Computed values

DFT-r2SCAN run on HfZr₂PdCu₂Al₃ [Amm2, no. 38] finished: states at the Fermi level = 0.41 per eV per atom
r2SCAN+rVV10 run on Bi [Cmmm, no. 65] finished: states at the Fermi level = 0.49 per eV per atom
r2SCAN+rVV10 run on La6Si2BiTe3 [C2/m] finished: states at the Fermi level = 0.24 per eV per atom
DFT-r2SCAN run on La₂RhPd₃Sb₄ [P4̄m2, no. 115] finished: states at the Fermi level = 0.41 per eV per atom
DFT-r2SCAN run on Y₂NiPt₃Al₂ [P3m1, no. 156] finished: states at the Fermi level = 0.52 per eV per atom
DFT-r2SCAN run on NbRhGa [P63/mmc] finished: states at the Fermi level = 0.44 per eV per atom
DFT-r2SCAN run on Ti₂FeGe₂ [C2/m, no. 12] finished: states at the Fermi level = 0.49 per eV per atom
DFT-r2SCAN run on Ba₂LaPdO₆ [Fm3̄m, no. 225] finished: states at the Fermi level = 0.55 per eV per atom